Task: estimate the DFT (PBEsol) result for the Σ5 (210)[001] symmetric tilt grain boundary in rutile SnO2 (remark: not checked against measurements; may depend on the cell's size).
Answer: grain boundary energy 1.253 J/m²

Task: estimate the RPBE result for the Σ9 (114)[1-10] symmetric tilt grain boundary in rock-salt TiN (remark: not checked against measurements).
Answer: grain boundary energy 2.025 J/m²